First-principles data

Task: estimate the r2SCAN+D3(BJ)-ATM result for LaAgOSe [P4/nmm, No. 129].
Answer: calculated smallest direct gap 1.706 eV

Q: What does HSE06 hybrid DFT give for Cs$_2$PbClBr$_5$ [I4mm, No. 107]?
A: The calculated smallest direct gap is 1.622 eV.